DFT results

Compound & Symmetry & Theory & ΔH$_f$ [eV/atom] \\
\hline
NaNpO$_4$ & Cmmm & r2SCAN+U & -2.44 \\
FeCo$_4$Si & P3m1 & r2SCAN meta-GGA & -0.22 \\